Calculated properties

* Cs2GeF2Br2Cl2 [Fmmm]: PET-MAD-S 1.6 (machine-learned potential) heat of formation -2.00 eV/atom
* BaSeCl [Immm]: HSE heat of formation -2.16 eV/atom
* ordered In0.75Al0.25As0.75P0.25 [P3m1]: GGA-PBEsol heat of formation -0.24 eV/atom
* BaPbAl4Se4Te4 [C222]: HSE heat of formation -0.99 eV/atom
* Cu3InSe6 [Cmmm]: BEEF-vdW heat of formation -0.04 eV/atom
* LaY2Co2B2P3 [I4/mmm]: GGA-PBEsol heat of formation -0.87 eV/atom
* rubidium lanthanum lutetium telluride Rb2LaLuTe4 [P2/m]: HSE (remark: doubtful: it includes the strain energy of another functional's geometry) heat of formation -1.61 eV/atom
* ordered CuCdS0.5Se1.5 [Cmmm]: PBEsol+D3(BJ) (remark: doubtful: it includes the strain energy of another functional's geometry) heat of formation -0.12 eV/atom
* ordered ZrS0.5Se1.25Te0.25 [P3m1]: r2SCAN+D3(BJ) heat of formation -1.58 eV/atom
* palladium(II) selenide (PdSe) [P6_3mc]: DFT-LDA heat of formation -0.07 eV/atom
* Cs3Rb2CuBiSb [R3m]: HSE heat of formation -0.40 eV/atom
* Ba2MnZn2As2O2 [I4/mmm], ferromagnetic: GGA-PBEsol heat of formation -1.33 eV/atom